First-principles data

We ran PET-OMAD-S (machine-learned potential) on AsCd2Cl (#160) (ε_biax = +2.4% in the (0001) plane, all other strains zero) and found that its lowest q = 0 optical phonon frequency ν_opt (minus sign if imaginary) is 17.48 1/cm.